Calculated properties

When Mg2NbRh2 (Cmmm) is calculated with r²SCAN, the states at the Fermi level per eV per atom of its element (Nb 4d) is 1.38 and the states at the Fermi level per eV per atom of its element (Rh 4d) is 0.44. We ran r²SCAN on Pd₂CuAg (#123) and found that its states at the Fermi level per eV per atom of its element (Pd 4d) is 0.49, its states at the Fermi level per eV per atom of its element (Cu 3d) is 0.24 and its states at the Fermi level per eV per atom of its element (Ag 4d) is 0.065. When La₂Ni₃AgSb₄ (#115) is calculated with r²SCAN, the states at the Fermi level per eV per atom of its element (La 5d) is 0.30, the states at the Fermi level per eV per atom of its element (La 4f) is 0.10, the states at the Fermi level per eV per atom of its element (Ni 3d) is 0.47, the states at the Fermi level per eV per atom of its element (Ag 4d) is 0.057, the states at the Fermi level per eV per atom of its element (Sb 5s) is 0.024 and the states at the Fermi level per eV per atom of its element (Sb 5p) is 0.25. We ran r²SCAN on Pt3Ag3Au (P63/m) and found that its states at the Fermi level per eV per atom of its element (Pt 5d) is 0.64, its states at the Fermi level per eV per atom of its element (Ag 4d) is 0.053 and its states at the Fermi level per eV per atom of its element (Au 5d) is 0.096. We ran r²SCAN on Sc₂IrGe₃ (#8) and found that its states at the Fermi level per eV per atom of its element (Sc 3d) is 0.72, its states at the Fermi level per eV per atom of its element (Ir 5d) is 0.36, its states at the Fermi level per eV per atom of its element (Ge 4s) is 0.046 and its states at the Fermi level per eV per atom of its element (Ge 4p) is 0.27. We ran r²SCAN on Ba₃Ca₄Ag₄ (#71) and found that its states at the Fermi level per eV per atom of its element (Ba 5d) is 1.20, its states at the Fermi level per eV per atom of its element (Ca 3d) is 0.53 and its states at the Fermi level per eV per atom of its element (Ag 4d) is 0.028. We ran r²SCAN on Ba2Rh2Sn3 (C2/m) and found that its states at the Fermi level per eV per atom of its element (Ba 5d) is 0.34, its states at the Fermi level per eV per atom of its element (Rh 4d) is 0.51, its states at the Fermi level per eV per atom of its element (Sn 5s) is 0.034 and its states at the Fermi level per eV per atom of its element (Sn 5p) is 0.33. We ran r²SCAN on full-Heusler Fe₂VGa and found that its states at the Fermi level per eV per atom of its element (Fe 3d) is 0.49, its states at the Fermi level per eV per atom of its element (V 3d) is 0.22, its states at the Fermi level per eV per atom of its element (Ga 4s) is 0.010 and its states at the Fermi level per eV per atom of its element (Ga 4p) is 0.099.